Computed values

* La32ON31 (Pm-3m), no spin: DFT (r2SCAN) volume 19 Å^3/atom